Simulation summary

Calculations on C on Si's site next to F on C's site in 4H-SiC in P63mc (4H polytype, charge 0, Cs symmetry, atom: the defect's C, with 3 C as neighbours) with r2SCAN yield a single-atom (Einstein) wavenumber (stiffest axis, with all other atoms held) of 782 cm-1, a single-atom (Einstein) wavenumber (middle axis, with all other atoms held) of 778 cm-1 and a single-atom (Einstein) wavenumber (softest axis, with all other atoms held) of 520 cm-1. Calculations on N on O's site next to interstitial H in HfO2 in Pca21 (charge 0, at a 3-fold site of O, C1 symmetry, atom: the defect's H, with 1 N and 2 Hf as neighbours) with r2SCAN yield a single-atom (Einstein) wavenumber (stiffest axis, with all other atoms held) of 3328 cm-1, a single-atom (Einstein) wavenumber (middle axis, with all other atoms held) of 919 cm-1 and a single-atom (Einstein) wavenumber (softest axis, with all other atoms held) of 796 cm-1. Calculations on substitutional sulfur complexed with oxygen in an interstitial position in Si (charge 0, Cs symmetry, atom: the defect's O, with 2 Si as neighbours) with r2SCAN yield a single-atom (Einstein) wavenumber (stiffest axis, with all other atoms held) of 829 cm-1, a single-atom (Einstein) wavenumber (middle axis, with all other atoms held) of 300 cm-1 and a single-atom (Einstein) wavenumber (softest axis, with all other atoms held) of 184 cm-1. Calculations on carbon incorporated on the silicon sublattice in β-Si₃N₄ (charge +1, Cs symmetry, atom: the defect's C, with 3 N as neighbours) with r2SCAN yield a single-atom (Einstein) wavenumber (stiffest axis, with all other atoms held) of 1084 cm-1, a single-atom (Einstein) wavenumber (middle axis, with all other atoms held) of 1024 cm-1 and a single-atom (Einstein) wavenumber (softest axis, with all other atoms held) of 599 cm-1.